Computed values

CsFeF4 [Pbcm] / PBEsol+U (remark: not the ground state) / largest atomic spin magnetic moment 4.521 μ_B
NiAlS2(110) [I-42d], 3.7 Å thick layer / HSEsol / largest atomic spin magnetic moment 0.899 μ_B
CsRbGd2Se4 [P2/m] / MS-PBEl / largest atomic spin magnetic moment 6.836 μ_B
potassium tetrabromoplatinate [P4/mmm], selenium-for-bromine substitution (SeBr), 1 of 16 replaced / r2SCAN (remark: doubtful: the result may have an error that comes from the set-up or the analysis) / largest atomic spin magnetic moment 0.370 μ_B
CuRuBr6 [C2/m], isolated sheet, number of layers: 1 / r2SCAN+D3(BJ) / largest atomic spin magnetic moment 1.325 μ_B
manganese orthogermanate, thin film exposing the (010) face, thickness ~14 Å, Co replacing the outermost Mn atoms / HSE06 / largest atomic spin magnetic moment 4.352 μ_B
VNbO4 [C2/c] / r2SCAN / largest atomic spin magnetic moment 1.537 μ_B
SrLaCoH6 [F-43m] / r2SCAN (remark: doubtful) / largest atomic spin magnetic moment 1.464 μ_B
MnBiS2Cl(010) [Pnma], 3.8 Å thick layer / r2SCAN (remark: not the ground state) / largest atomic spin magnetic moment 4.403 μ_B
A-site-ordered perovskite SrFe4Cu3O12, manganese-for-copper substitution (MnCu), 1 of 6 replaced / r2SCAN (remark: doubtful: differences from other cells or methods may come from unequal k-meshes, smearings or other settings) / largest atomic spin magnetic moment 3.461 μ_B
fergusonite gadolinium tantalate(110) [C2/c], 9.6 Å thick layer / HSEsol / largest atomic spin magnetic moment 6.936 μ_B
Mg2SiO4 [Cmc21], Ru substituting for Si, 1 in 6 / M06 (remark: doubtful: differences from other cells or methods may come from unequal k-meshes, smearings or other settings) / largest atomic spin magnetic moment 1.541 μ_B
Ba2ZrTiO6 [Fm-3m], indium-for-titanium substitution (InTi), 1 of 4 replaced / r2SCAN+rVV10 / largest atomic spin magnetic moment 0.073 μ_B
BaUSi2O8 [Cmcm], neutral oxygen vacancy (VO) (site 3 of 5), 24 atoms per supercell / PBEsol (remark: doubtful: differences from other cells or methods may come from unequal k-meshes, smearings or other settings) / largest atomic spin magnetic moment 1.129 μ_B
MnAg3Se4 [I-42m] / HSE03 / largest atomic spin magnetic moment 3.842 μ_B
KNaEuNbO5(100) [P4/nmm], 5.6 Å thick layer / r2SCAN / largest atomic spin magnetic moment 5.899 μ_B
VO3 [C2/m] / LDA / largest atomic spin magnetic moment 0.968 μ_B
Sr2MnZnO2S2 [Cm] / SOGGA / largest atomic spin magnetic moment 4.063 μ_B
gadolinium oxychloride [P4/nmm] / r2SCAN / largest atomic spin magnetic moment 6.921 μ_B
Zr3GeO8 [I-42m], rhenium-for-zirconium substitution (ReZr) (4-fold site), dopant: Re, 8.33% / r2SCAN+D3(BJ)-ATM (remark: doubtful: differences from other cells or methods may come from unequal k-meshes, smearings or other settings) / largest atomic spin magnetic moment 0.543 μ_B
CsSmS2 [R-3m] / PBEsol+D3(BJ)+U+SOC / largest atomic spin magnetic moment 4.922 μ_B / largest absolute orbital contribution to an atom's magnetic moment 2.792 μ_B
FrMnBr3(10-10) [P63/mmc], 13.2 Å thick layer / r2SCAN+rVV10 (remark: not the ground state) / largest atomic spin magnetic moment 4.602 μ_B
CeNiAs [P-6m2] / PBEsol / largest atomic spin magnetic moment 0.489 μ_B / N(E) within ~0.4 eV of E_F 2.684 states/eV per atom / spin polarisation near the Fermi level 41.59 %
Ba3HfTiMnO9 [P3m1] / HSE06 / largest atomic spin magnetic moment 2.925 μ_B
LaFe2AlO6 [Imm2], (100) surface, 8.4 Å film / HSE06 / largest atomic spin magnetic moment 4.118 μ_B
Mo3VS5Se3 [P3m1], neutral molybdenum vacancy (Vac_Mo) (site 3 of 3), 36 atoms per supercell / HSE06+D3(BJ) / largest atomic spin magnetic moment 1.125 μ_B
bismuth manganite [Pnma] / HISS / largest atomic spin magnetic moment 3.640 μ_B [observed: BiMnO3 (monoclinic perovskite, C2): ordered moment 3.2 μB (for Mn, 20 K, neutron powder diffraction)]
NiAs-type barium monoxide [P63/mmc], phosphorus-for-oxygen substitution (PO), 1 of 24 replaced / HSE06 (remark: doubtful: two programs disagree under PBEsol) / largest atomic spin magnetic moment 0.640 μ_B
Hf2MoO6 [C2/m] / PBEsol / largest atomic spin magnetic moment 1.649 μ_B
RbCuMnTe2 [F222] / LDA / largest atomic spin magnetic moment 4.007 μ_B
La3CuO6 [Cmc21] / r2SCAN+rVV10 / largest atomic spin magnetic moment 0.891 μ_B
InMnGaF6(11-20) [P312], 8.1 Å thick layer / PBEsol / largest atomic spin magnetic moment 4.328 μ_B